DFT results

1. ZrZnAl₂ in #123: optPBE-vdW volume 17.2 Å³ per atom
2. In₃GaP₃As in #6, under 4 GPa pressure: DFT (LDA) volume 23.0 Å³ per atom
3. Cu₂Al₂S₂TeSe in #1: LAK theoretical band gap 1.91 eV
4. rock-salt zirconium(III) nitride: DFT (r2SCAN) electron-phonon coupling constant λ 0.840, electrons' mean free path at 300 K 4.779 nm; vs experiment: electron–phonon coupling constant = 0.67
5. B1 magnesium telluride, (001) in-plane biaxial strain of +1.5%, no out-of-plane cell relaxation: DFT (r2SCAN) mean distance to the nearest neighbour 2.972 Å, shortest distance from Mg to its first shell of neighbours 2.972 Å, longest distance from Mg to its first shell of neighbours 3.017 Å
6. InGaSb₂ in #26: PET-MAD-S 1.6 (machine-learned potential) lowest optical phonon at the zone centre (negative if imaginary) 37.72 cm⁻¹, mean lattice thermal conductivity at 300 K 11.35 W/(m K), mean lattice thermal conductivity at 300 K with a single isotope of each element 11.43 W/(m K); vs experiment: Ga0.5In0.5Sb (alloy, F-43m): thermal conductivity = 0.053 W/(cm K), or 5.3 W/(m K) (polycrystal, 300 K)
7. vanadium diantimonide (VSb₂) in #140, same cell size and shape as FeSb₂: SCAN density of states within about 0.2 eV of the Fermi level 0.737 states/eV per atom
8. YIrAl₄Si₂ in #123: DFT-PBEsol density of states within about 0.2 eV of the Fermi level 0.315 states/eV per atom
9. thortveitite-type scandium digermanate in #12, biaxial ε_∥ = +1.5%, (100) plane: DFT (r2SCAN) lattice constant a 6.482 Å, lattice constant b 8.831 Å, lattice constant c 4.995 Å, density 4.142 g/cm³, mean distance to the nearest neighbour 1.810 Å, shortest distance from Sc to its first shell of neighbours 2.074 Å
10. In₂Ga₂P₃Sb in #160: vdW-DF-C09 density of states within about 0.2 eV of the Fermi level 0.032 states/eV per atom
11. Ag₂P₂O₇ in #12: DFT (r2SCAN) (remark: doubtful: the result may have an error that comes from the set-up or the analysis; without LO-TO splitting) highest zone-center phonon 1111 cm⁻¹
12. KInTe2 in I-4m2: TPSS formation energy -0.67 eV per atom